TiTaNbAl (space group F-43m) | DFT (r2SCAN) | calculated E_gap: 0.00 eV